[r2SCAN on HSE06 geometries] monoclinic ZrO2 (P21/c), Mo on Zr's site, charge 0, spin 1, about C1 symmetry, nucleus: Zr with 7 O at 2.05 to 2.28 Å, 3.43 Å from the atom with the most spin (remark: hardly checked against measurements for such a metal; the isotropic part lacks core polarization; in a test radical the isotropic part was over 25% off the all-electron value): axial ⁹¹Zr hyperfine coupling b (A∥ = a + 2b) = -0.41 MHz